Calculated properties

crystal, system, method, remark, initial-state oxygen 1s core-electron binding energy minus its mean value in the film without defects [eV], initial-state O 1s core-level shift (CLS) from the same atom's binding energy in the pristine structure [eV]
amorphous InGaZnO4 cooled from the melt at 3 K/ps, "O atom (bonded to 2 In and 2 Ga; 2.80 Å from the defect) at interstitial H (charge +1; as a hydroxyl; nearest metals Zn at 2.4 Å, In at 2.6 Å, In at 2.7 Å, In at 2.8 Å and In at 2.8 Å)", r2SCAN, "not checked against measurements; a learned potential made the glass; without the cell's charged background, about 0.2 eV higher per unit of positive charge; with the core hole its sign may differ", -0.17, 0.02